the lanthanum fluoride selenide(0001) surface (P63/mmc, No. 194) (a half layer of Se termination above LaF, from the bulk band edges) was studied in DFT-r2SCAN, where its valence band maximum below the vacuum level equals 6.86 eV.